Simulation summary

Crystal; Case; Functional; Remark; Result
an isolated pair of neutral Se and Sr atoms; lowest electronic state found, the interaction energy over the bare nuclei's repulsion; scalar-relativistic r²SCAN; not checked against measurements; "screening function (2.2 Å apart) -0.000287; screening function (2.4 Å apart) -0.000445"
an isolated pair of neutral Cu and Rb atoms; lowest electronic state found, the interaction energy over the bare nuclei's repulsion; scalar-relativistic r²SCAN; not checked against measurements; "screening function (0.25 Å apart) 0.176; screening function (0.3 Å apart) 0.138; screening function (0.35 Å apart) 0.107; screening function (0.4 Å apart) 0.0849; screening function (0.45 Å apart) 0.0686; screening function (0.5 Å apart) 0.0555"
pair of neutral P and Se atoms in vacuum; lowest-lying state found, rV(r)/(Z_1Z_2) in atomic units; scalar-relativistic r²SCAN; not checked against measurements; "screening function (1.8 Å apart) -0.000697; screening function (2 Å apart) -0.00106"
pair of neutral H and Co atoms in vacuum; lowest-lying state found, rV(r)/(Z_1Z_2) in atomic units; scalar-relativistic r²SCAN; not checked against measurements; "screening function (0.25 Å apart) 0.254; screening function (0.3 Å apart) 0.199"
pair of neutral F and Tc atoms in vacuum; lowest-lying state found, rV(r)/(Z_1Z_2) in atomic units; scalar-relativistic r²SCAN; "not checked against measurements; r2SCAN's free Tc atom has a configuration that isn't the lowest in CCSD(T)"; "screening function (1.4 Å apart) 0.000414; screening function (1.5 Å apart) -0.000406; screening function (1.6 Å apart) -0.000940"
pair of neutral K and Mo atoms in vacuum; lowest-lying state found, rV(r)/(Z_1Z_2) in atomic units; scalar-relativistic r²SCAN; not checked against measurements; "screening function (1.2 Å apart) 0.00572; screening function (1.3 Å apart) 0.00420; screening function (1.4 Å apart) 0.00310; screening function (1.5 Å apart) 0.00228; screening function (1.6 Å apart) 0.00167; screening function (1.8 Å apart) 0.000947"
pair of neutral B and Ge atoms in vacuum; lowest-lying state found, rV(r)/(Z_1Z_2) in atomic units; scalar-relativistic r²SCAN; not checked against measurements; "screening function (0.8 Å apart) 0.0244; screening function (0.9 Å apart) 0.0175; screening function (1 Å apart) 0.0125; screening function (1.1 Å apart) 0.00868; screening function (1.2 Å apart) 0.00562; screening function (1.3 Å apart) 0.00318"
an isolated pair of neutral W and Hg atoms; lowest electronic state found, the interaction energy over the bare nuclei's repulsion; scalar-relativistic r²SCAN; "not checked against measurements; lacks spin-orbit coupling, which matters here"; "screening function (2 Å apart) 0.000112; screening function (2.2 Å apart) 4.04e-05; screening function (2.4 Å apart) 5.1e-06; screening function (2.6 Å apart) -1.05e-05; screening function (2.8 Å apart) -1.57e-05"
an isolated pair of neutral Pd and Ba atoms; lowest electronic state found, the interaction energy over the bare nuclei's repulsion; scalar-relativistic r²SCAN; not checked against measurements; "screening function (1.4 Å apart) 0.00150; screening function (1.5 Å apart) 0.000970; screening function (1.6 Å apart) 0.000593; screening function (1.8 Å apart) 0.000140; screening function (2 Å apart) -7.84e-05; screening function (2.2 Å apart) -0.000178"
an isolated pair of neutral Rh and In atoms; lowest electronic state found, the interaction energy over the bare nuclei's repulsion; scalar-relativistic r²SCAN; not checked against measurements; "screening function (1.4 Å apart) 0.00186; screening function (1.5 Å apart) 0.00124; screening function (1.6 Å apart) 0.000798; screening function (1.8 Å apart) 0.000262; screening function (2 Å apart) -4.06e-07; screening function (2.2 Å apart) -0.000127"
pair of neutral Fe and Ir atoms in vacuum; lowest-lying state found, rV(r)/(Z_1Z_2) in atomic units; scalar-relativistic r²SCAN; not checked against measurements; "screening function (0.3 Å apart) 0.114; screening function (0.35 Å apart) 0.0877; screening function (0.4 Å apart) 0.0678; screening function (0.45 Å apart) 0.0533; screening function (0.5 Å apart) 0.0425; screening function (0.6 Å apart) 0.0275"
pair of neutral Sr and Os atoms in vacuum; lowest-lying state found, rV(r)/(Z_1Z_2) in atomic units; scalar-relativistic r²SCAN; "not checked against measurements; lacks spin-orbit coupling, which matters here"; "screening function (1.1 Å apart) 0.00369; screening function (1.2 Å apart) 0.00250; screening function (1.3 Å apart) 0.00167; screening function (1.4 Å apart) 0.00110; screening function (1.5 Å apart) 0.000697; screening function (1.6 Å apart) 0.000425"
pair of neutral Ti and Cs atoms in vacuum; lowest-lying state found, rV(r)/(Z_1Z_2) in atomic units; scalar-relativistic r²SCAN; not checked against measurements; "screening function (0.7 Å apart) 0.0259; screening function (0.8 Å apart) 0.0188; screening function (0.9 Å apart) 0.0141"
pair of neutral Zn and Ga atoms in vacuum; lowest-lying state found, rV(r)/(Z_1Z_2) in atomic units; scalar-relativistic r²SCAN; not checked against measurements; "screening function (0.25 Å apart) 0.179; screening function (0.3 Å apart) 0.140; screening function (0.35 Å apart) 0.110; screening function (0.4 Å apart) 0.0848; screening function (0.45 Å apart) 0.0668; screening function (0.5 Å apart) 0.0539"
an isolated pair of neutral S and V atoms; lowest electronic state found, the interaction energy over the bare nuclei's repulsion; scalar-relativistic r²SCAN; "not checked against measurements; r2SCAN's free V atom has a configuration that isn't the lowest in CCSD(T)"; "screening function (1.4 Å apart) 0.00215; screening function (1.5 Å apart) 0.000879; screening function (1.6 Å apart) -7.49e-05; screening function (1.8 Å apart) -0.00125"
pair of neutral Te and Pb atoms in vacuum; lowest-lying state found, rV(r)/(Z_1Z_2) in atomic units; scalar-relativistic r²SCAN; not checked against measurements; "screening function (0.4 Å apart) 0.0593; screening function (0.45 Å apart) 0.0469; screening function (0.5 Å apart) 0.0380; screening function (0.6 Å apart) 0.0257; screening function (0.7 Å apart) 0.0175; screening function (0.8 Å apart) 0.0122"
pair of neutral Si and K atoms in vacuum; lowest-lying state found, rV(r)/(Z_1Z_2) in atomic units; scalar-relativistic r²SCAN; not checked against measurements; "screening function (1 Å apart) 0.0215; screening function (1.1 Å apart) 0.0156; screening function (1.2 Å apart) 0.0113; screening function (1.3 Å apart) 0.00814; screening function (1.4 Å apart) 0.00593; screening function (1.5 Å apart) 0.00436"
isolated W⁰–W⁰ atom pair; lowest-lying state found, rV(r)/(Z_1Z_2) in atomic units; scalar-relativistic r²SCAN; not checked against measurements; screening function (1 Å apart) 0.00334
an isolated pair of neutral Ge and Sr atoms; lowest electronic state found, the interaction energy over the bare nuclei's repulsion; scalar-relativistic r²SCAN; not checked against measurements; "screening function (2.2 Å apart) 6.22e-05; screening function (2.4 Å apart) -9.48e-05; screening function (2.6 Å apart) -0.000220"
pair of neutral Ti and Bi atoms in vacuum; lowest-lying state found, rV(r)/(Z_1Z_2) in atomic units; scalar-relativistic r²SCAN; not checked against measurements; "screening function (0.3 Å apart) 0.117; screening function (0.35 Å apart) 0.0911; screening function (0.4 Å apart) 0.0714; screening function (0.45 Å apart) 0.0569; screening function (0.5 Å apart) 0.0462; screening function (0.6 Å apart) 0.0310"
an isolated pair of neutral V and Se atoms; lowest electronic state found, the interaction energy over the bare nuclei's repulsion; scalar-relativistic r²SCAN; not checked against measurements; "screening function (0.6 Å apart) 0.0388; screening function (0.7 Å apart) 0.0275; screening function (0.8 Å apart) 0.0198"
an isolated pair of neutral V and Hg atoms; lowest electronic state found, the interaction energy over the bare nuclei's repulsion; scalar-relativistic r²SCAN; "not checked against measurements; r2SCAN's free V atom has a configuration that isn't the lowest in CCSD(T)"; "screening function (1.6 Å apart) 0.000894; screening function (1.8 Å apart) 0.000442; screening function (2 Å apart) 0.000199; screening function (2.2 Å apart) 7.05e-05; screening function (2.4 Å apart) 5.81e-07; screening function (2.6 Å apart) -3.17e-05"
pair of neutral Te and Ta atoms in vacuum; lowest-lying state found, rV(r)/(Z_1Z_2) in atomic units; scalar-relativistic r²SCAN; "not checked against measurements; lacks spin-orbit coupling, which matters here"; "screening function (1.8 Å apart) 0.000240; screening function (2 Å apart) -3.41e-06; screening function (2.2 Å apart) -0.000127"
pair of neutral Hg and Tl atoms in vacuum; lowest-lying state found, rV(r)/(Z_1Z_2) in atomic units; scalar-relativistic r²SCAN; "not checked against measurements; lacks spin-orbit coupling, which matters here"; "screening function (2 Å apart) 0.000122; screening function (2.2 Å apart) 4.99e-05; screening function (2.4 Å apart) 1.53e-05; screening function (2.6 Å apart) -6.22e-07; screening function (2.8 Å apart) -7.21e-06"
pair of neutral Sb and Pt atoms in vacuum; lowest-lying state found, rV(r)/(Z_1Z_2) in atomic units; scalar-relativistic r²SCAN; not checked against measurements; "screening function (0.4 Å apart) 0.0600; screening function (0.45 Å apart) 0.0470; screening function (0.5 Å apart) 0.0376; screening function (0.6 Å apart) 0.0252; screening function (0.7 Å apart) 0.0169; screening function (0.8 Å apart) 0.0115"
an isolated pair of neutral Rh and Te atoms; lowest electronic state found, the interaction energy over the bare nuclei's repulsion; scalar-relativistic r²SCAN; not checked against measurements; "screening function (1.4 Å apart) 0.00181; screening function (1.5 Å apart) 0.00119; screening function (1.6 Å apart) 0.000745; screening function (1.8 Å apart) 0.000211; screening function (2 Å apart) -5.23e-05; screening function (2.2 Å apart) -0.000176"
pair of neutral Al and Ge atoms in vacuum; lowest-lying state found, rV(r)/(Z_1Z_2) in atomic units; scalar-relativistic r²SCAN; not checked against measurements; "screening function (0.2 Å apart) 0.266; screening function (0.25 Å apart) 0.208; screening function (0.3 Å apart) 0.164; screening function (0.35 Å apart) 0.129; screening function (0.4 Å apart) 0.103; screening function (0.45 Å apart) 0.0835"
pair of neutral Br and Sn atoms in vacuum; lowest-lying state found, rV(r)/(Z_1Z_2) in atomic units; scalar-relativistic r²SCAN; not checked against measurements; screening function (2.2 Å apart) -0.000247
an isolated pair of neutral Ga and Ta atoms; lowest electronic state found, the interaction energy over the bare nuclei's repulsion; scalar-relativistic r²SCAN; not checked against measurements; "screening function (0.35 Å apart) 0.0850; screening function (0.4 Å apart) 0.0655; screening function (0.45 Å apart) 0.0516; screening function (0.5 Å apart) 0.0412; screening function (0.6 Å apart) 0.0263; screening function (0.7 Å apart) 0.0167"
pair of neutral Rb and Mo atoms in vacuum; lowest-lying state found, rV(r)/(Z_1Z_2) in atomic units; scalar-relativistic r²SCAN; not checked against measurements; "screening function (0.3 Å apart) 0.129; screening function (0.4 Å apart) 0.0810; screening function (0.45 Å apart) 0.0659; screening function (0.5 Å apart) 0.0523; screening function (0.6 Å apart) 0.0343; screening function (0.7 Å apart) 0.0239"
an isolated pair of neutral H and Se atoms; lowest electronic state found, the interaction energy over the bare nuclei's repulsion; scalar-relativistic r²SCAN; not checked against measurements; "screening function (0.25 Å apart) 0.224; screening function (0.3 Å apart) 0.176; screening function (0.35 Å apart) 0.142; screening function (0.4 Å apart) 0.118; screening function (0.45 Å apart) 0.0984; screening function (0.5 Å apart) 0.0827"
an isolated pair of neutral Ge and Lu atoms; lowest electronic state found, the interaction energy over the bare nuclei's repulsion; scalar-relativistic r²SCAN; not checked against measurements; "screening function (0.35 Å apart) 0.0851; screening function (0.4 Å apart) 0.0656; screening function (0.45 Å apart) 0.0516; screening function (0.5 Å apart) 0.0411; screening function (0.6 Å apart) 0.0264; screening function (0.7 Å apart) 0.0169"